cubic Al3RuSc [Pm-3m] was studied in DFT-r2SCAN, where its field gradient Vzz (Sc) equals 4.01 ×10²¹ V/m², its field gradient's asymmetry (Sc) equals 0.00, its quadrupole coupling size (Sc) equals 21.3 MHz, its highest NQR line (Sc) equals 4.57 MHz, its field gradient Vzz (Ru) equals 1.40 ×10²¹ V/m² and its field gradient's asymmetry (Ru) equals 0.00.

Within r²SCAN+U, tetragonal CrMg6O8Zn [P4/mmm] is found to have a nearest neighbours (Cr–O) of 2.10 Å, a nearest neighbours (Mg–O) of 2.10 Å and a nearest neighbours (Zn–O) of 2.11 Å.

rhombohedral Cr3MgO24S6 [R3] was studied in r²SCAN+U, where its elastic constant (C11) equals 107 GPa, its elastic constant (C12) equals 16.0 GPa, its elastic constant (C13) equals 39.7 GPa, its elastic constant (C33) equals 97.1 GPa, its elastic constant (C44) equals 51.2 GPa and its elastic constant (C14) equals -6.8 GPa.

Within DFT-HSE06, trigonal AcB12H12 [P31c] is found to have a calculated band gap of 0.00 eV.

orthorhombic Co2PPd [Cmcm] was studied in DFT-r2SCAN, where its permittivity at 633 nm (ε1) equals -1.8 and its permittivity at 633 nm (ε2) equals 22.

hexagonal B3Ir3Sc [P63/m] was studied in DFT-r2SCAN, where its wavelength (dip in reflectance) equals 630 nm and its reflectance (dip in reflectance) equals 46 %.

Na2Se2O7 [P-1] was studied in DFT-r2SCAN, where its distance to the next valence band equals 0.04 eV.

Tl3Cu2MgF9 [Pmm2] was studied in r²SCAN+U, where its volume equals 13.8 Å³ per atom.

Within DFT-r2SCAN, cubic CoGeRuZn [F-43m] is found to have a bulk modulus of 185 GPa.

Within r²SCAN+rVV10, Y2MoTe3O12 [Pnma] is found to have a gap slope with pressure of -61.1 meV/GPa, a calculated gap slope with log volume of 3.60 eV, a calculated least direct gap slope with log volume of 3.60 eV and a hydrostatic bulk modulus of 59.0 GPa.

rhombohedral As2K2Rb2Zn [R-3m] was studied in r²SCAN+rVV10 shifted to the HSE06 gap, where its refractive index at 589 nm (across c) equals 2.46 and its refractive index at 589 nm (along c) equals 3.15.

orthorhombic Ca3Ga3Si2 [Cmcm] was studied in DFT-r2SCAN, where its field gradient Vzz (Si) equals -1.96 ×10²¹ V/m² and its field gradient's asymmetry (Si) equals 0.48.